Calculated properties

perovskite SrZrO3 with 1 Na for Sr and 1 F for O in 8 formula units, lowest arrangement found, stress-free, space group Pm, pseudocubic axes a ≤ b ≤ c | PBEsol on r2SCAN+rVV10 geometries (remark: not checked against measurements) | average Born effective charge of Zr along the a axis 6.03 e | site-averaged b-axis Born effective charge of zirconium 5.94 e | average Born effective charge of Zr along the c axis 5.66 e | average Born effective charge of O along the a axis -2.85 e | site-averaged b-axis Born effective charge of oxygen -2.83 e | average Born effective charge of O along the c axis -2.66 e